DFT results

Calculations on N at the Σ9 (114)[1-10] symmetric tilt grain boundary in fcc Ir (interstitial solute, areal density 3.19 nm⁻²) with r2SCAN (remark: a lower structure may exist) yield a shortest N–Ir interatomic distance of 1.97 angstrom, a nitrogen solute charge by Bader partitioning of -0.89 e and an expansion normal to the boundary relative to the clean boundary of 0.14 angstrom.